DD-RSH-CAM gives B_i in orthorhombic GeAsSe in Pnna a B–Se nearest-neighbour bond length for charge +3 of 2.08 Å and a B–Ge nearest-neighbour bond length for charge -1 of 2.08 Å.